DFT results

| formula | space group | method | remark | DOS within ~0.4 eV of E_F [states/eV per atom] | spin polarisation of the electronic states near the Fermi level [%] | maximum site-projected spin moment [μ_B] |
|---|---|---|---|---|---|---|
| Fe2 Ga3 Pt1 U3 | P3, no. 143 | MS1 | doubtful | 1.396 | 50.30 | 1.603 |